Simulation summary

Formula, Space group, Case, Functional, Remark, Result
tin phosphide Sn₃P₄, P4̄3m, biaxially strained by -0.8% in the (111) plane, PET-OMAD-S+D3(BJ) (machine-learned potential), -, "energy relative to the unstrained cell 0.951 meV/atom; mean in-plane stress, positive in tension -0.832 GPa"
Sr2ZnO3, P-3m1, on the lattice of Ca2ZnO3, SevenNet-0+D3(BJ) (machine-learned potential), -, elastic constant C44 92.26 GPa; Poisson's ratio (Hill average) 0.414; longitudinal speed of sound in a polycrystal 6.497 km/s; transverse speed of sound in a polycrystal 2.486 km/s; elastic Debye temperature 363.8 K
La₂AsN, P4/mmm, uniaxial strain ∥ [110]: +2.4%, HSEsol, doubtful: the gap is so narrow that the bands may be crossed or inverted, calculated smallest direct gap 0.090 eV
intermetallic Mn₂Mo₃Pt₂Ni₃, P4/mmm, lattice parameters set to Mn₂Fe₃Pt₂Ni₃ values, AM05, -, net moment 0.7 μB/atom
zirconium vanadium antimonide Zr₆VSb₂, P6̄2m, -, r²SCAN, -, volume 22 Å³/atom
CdCN₂, R3̄m, -, DFT-LDA, -, calculated smallest direct gap 2.246 eV
cadmium magnesium zinc selenide CdMg₃Zn₄Se₈, P3m1, -, HSE, -, volume 25 Å³/atom
PtSbS, P2₁3, at 4 GPa, GGA-PBEsol, -, volume 19 Å³/atom
Ta₂MoS₄Se₂, P6̄m2, -, r2SCAN+rVV10, -, lattice constant a 3.321 Å; lattice constant c 19.32 Å; density 6.696 g/cm³; mean distance to the nearest neighbour 2.490 Å; shortest distance from S to its first shell of neighbours 2.467 Å; longest distance from S to its first shell of neighbours 2.471 Å
titanium vanadium nitride Ti₃V₂N₄, C2/m, at 12 GPa, HSE, -, density of states within about 0.2 eV of the Fermi level 0.155 states/eV per atom
Cu2CdGeS2Se2, C2, -, TASK, -, hole mass (harmonic mean over directions) 0.419 m_e
W5Ta, P4/mmm, -2% biaxial strain in the (001) plane, GGA-PBEsol, -, volume 16 Å³/atom